Simulation summary

| Compound | Symmetry | System | Theory | Result |
|---|---|---|---|---|
| Ru1 Ta6 W5 | Immm, orthorhombic | neutral Ru on the W site (site 3 of 3), 24 atoms per supercell | SOGGA | N(E) within ~0.4 eV of E_F 0.509 states/eV per atom |
| Ir1 Ni1 Y2 | P4/mmm, tetragonal | neutral Ir on the Y site, 32 atoms per supercell | hybrid DFT (HSE06) | N(E) within ~0.4 eV of E_F 0.476 states/eV per atom |
| Co1 Ru1 Si3 V1 | R3m, rhombohedral | - | DFT (r2SCAN) | N(E) within ~0.4 eV of E_F 0.553 states/eV per atom |
| A15 V3Pd | - | - | HISS | N(E) within ~0.4 eV of E_F 0.717 states/eV per atom |
| TiGaO3 | R3c | - | LAK | N(E) within ~0.4 eV of E_F 0.556 states/eV per atom; near-E_F spin polarization 99.82 %; max. atomic spin moment m_s 0.895 Bohr magnetons |
| Mo1 Se1 Te3 Zr1 | P3m1, trigonal | neutral missing Mo atom, 24 atoms per supercell | MGGAC | N(E) within ~0.4 eV of E_F 0.539 states/eV per atom |
| Bi2 La7 N2 Sb1 | I4/mmm, tetragonal | neutral missing La atom (site 3 of 3), 24 atoms per supercell | DFT-PBEsol | N(E) within ~0.4 eV of E_F 0.708 states/eV per atom |
| Hf3PTe3 | P21/m | neutral Hf vacancy (12-fold site), 28-atom cell | HISS | N(E) within ~0.4 eV of E_F 0.289 states/eV per atom |